C2H5* dissociation to CH3CH* and H* on C54-phase TiSi2(131) with mixed Si/Ti termination (indexed with a < b < c) was studied in r2SCAN+rVV10//rev-vdW-DF2 (remark: not checked against measurements), where its reaction energy with each species adsorbed separately equals -0.05 eV.

Within optB88-vdW//rev-vdW-DF2, the elementary step AlClI3* → AlI3* + Cl* on D0₂₃-type ZrAl3(110) with Al termination (remark: this method puts whole depositions too far uphill) is found to have a reaction energy with each species adsorbed separately of -0.96 eV.

the reaction CH3CCHCCH2* → CH3CCHCCH* + H* on Al-terminated NiAl(100) was studied in r2SCAN+rVV10//rev-vdW-DF2 (remark: not checked against measurements), where its reaction energy with each species adsorbed separately equals 0.10 eV.

Within RPBE//rev-vdW-DF2, the reaction Hdmap* → dmap* + H* on Al/Cu-terminated θ-CuAl2(101) (Hdmap: 1-dimethylamino-2-propanol, dmap: 1-dimethylamino-2-propoxide) (remark: not checked against measurements) is found to have a reaction energy with each species adsorbed separately of -0.78 eV.

Within r2SCAN+rVV10//rev-vdW-DF2, the reaction Co(tmeda)Cl2* + O* → Co(CH3N(CH3)CH2CHN(CH3)CH3)Cl2* + OH* on Co(0001) (tmeda: tetramethylethylenediamine) (remark: this method puts whole depositions too far uphill; a bond is so stretched that an adsorbate may be little more than its pieces) is found to have a reaction energy with each species adsorbed separately of 1.13 eV.

The reaction Mg-O-H* + SiH3(NiPr2) → Mg-O-SiH3* + HNiPr2 (next cycle's ligand exchange; following O-H* + MgCp2 → O-Mg(C5H5)* + CpH and then O-Mg(C5H5)* + H2O → O-Mg(OH)* + CpH; the grafted Mg is bonded to two O and one OH of the surface) on α-cristobalite SiO2(101) with 4.9 single silanols per nm² (1.63 nm² cell) was studied in HSE06-D3(BJ)//r2SCAN+rVV10 (remark: not checked against measurements; the by-product is still bonded; the reference surface relaxed to a lower form; the starting fragment isn't quite the equation's; the surface rearranged as it relaxed), where its net energy change for adsorption plus surface reaction, starting from separated reactants and excluding product desorption equals -0.73 eV and its ΔE for desorption of the volatile product equals 0.12 eV.

the reaction Al(iPr-amd)Cl* → Al(iPr-amd)* + Cl* on Al/Cu-terminated η2-CuAl(001) (axes b < c < a) (iPr-amd: N,N'-diisopropylacetamidinate) was studied in optB88-vdW//rev-vdW-DF2 (remark: this method puts whole depositions too far uphill), where its reaction energy with each species adsorbed separately equals 0.78 eV.

Within HSE06-D3(BJ)//r2SCAN+rVV10 with a ωB97M-V cluster correction, the etch step (*Ge)Ge(OH)3 + HF(g) → *GeH + GeF(OH)3(g) (HF breaking the last Ge-Ge back bond; once the site has reacted with 2 H2O) on Ge(100)-(2×1), with one H on each dimer atom (1.28 nm² cell) (remark: not checked against measurements; may include the relief of strain in an etched pit) is found to have a net energy change from isolated reactants to isolated products of -0.01 eV, an energy of reaction from infinitely separated reactants to surface-bound products prior to desorption of -0.47 eV and an energy required to desorb the volatile reaction product of 0.47 eV.

HCOOH(a) → CHOH(a) + O(a) on Ru(0001) precovered with 0.6 p-cymene/nm² (1.59 nm² cell, cymene: p-cymene) was studied in RPBE//rev-vdW-DF2 (remark: not checked against measurements; an adsorbed state may be short-lived), where its reaction energy with each species adsorbed separately equals -0.17 eV.

Within r2SCAN+rVV10, the etch step *SH + *SH → *S + H2S(g) (H2S forming from SH and a neighbouring SH; once the site has reacted with 2 HBr) on adsorbate-free zinc-blende ZnS(110) surface (1.22 nm² cell) (remark: not checked against measurements; the initial surface may have a lower form) is found to have a ΔE_rxn (to separated products) of 1.09 eV and a reaction energy to the adsorbed products, before desorption of 0.06 eV.

the elementary step cyclo[CH(SiCl)CHCHCHCH]_ads → Cp_ads + SiCl_ads at the silicon-terminated Mo5Si3(110) surface was studied in RPBE//rev-vdW-DF2 (remark: not checked against measurements), where its reaction energy with each species adsorbed separately equals 0.43 eV.

Within rev-vdW-DF2, the reaction Al(CH3CH(CH2)CH3)Cl* → AlCl* + CH3CH(CH2)CH3* on Al-terminated Ni2Al3(10-11) (remark: this method puts whole depositions too far uphill) is found to have a reaction energy with each species adsorbed separately of -0.38 eV.

Within RPBE//rev-vdW-DF2, the reaction Hf(NH2)Br4* → HfBr4* + NH2* on Hf/N-terminated HfN(100) (remark: this method puts whole depositions too far uphill) is found to have a reaction energy with each species adsorbed separately of 0.31 eV.

CCHCHCHCCHCHC* + O* -> CCHCHCCCHCHC* + OH* on Pt (111) was studied in RPBE//rev-vdW-DF2 (remark: not checked against measurements), where its reaction energy with each species adsorbed separately equals -0.35 eV.

Within rev-vdW-DF2, the reaction Co(EtCp)2* + H* → Co(EtCp)* + EtCpH* on Co/Si-terminated CoSi2(110) (EtCpH: 1-ethylcyclopentadiene) (remark: this method puts whole depositions too far uphill) is found to have a reaction energy with each species adsorbed separately of -1.86 eV.

CH3CHCH2* dissociation to CH3CHCH* + H* at the (100) surface of rhodium was studied in RPBE//rev-vdW-DF2 (remark: not checked against measurements), where its reaction energy with each species adsorbed separately equals -0.05 eV.